{"compound": "zinc-blende InAs", "space_group": "F-43m", "system": "Au on In's site", "method": "HSE", "nearest-neighbour distance d_NN of Au (neighbour: As), charge 0 [angstrom]": 2.50, "magnitude of the Au displacement from its lattice site for defect charge 0 [angstrom]": 0.05}
{"compound": "zinc-blende AlAs", "space_group": "F-43m", "system": "Au on Al's site", "method": "r²SCAN", "nearest-neighbour distance d_NN of Au (neighbour: As), charge -1 [angstrom]": 2.51, "magnitude of the Au displacement from its lattice site for defect charge -1 [angstrom]": 0.09, "nearest-neighbour distance d_NN of Au (neighbour: As), charge -2 [angstrom]": 2.49, "magnitude of the Au displacement from its lattice site for defect charge -2 [angstrom]": 0.16}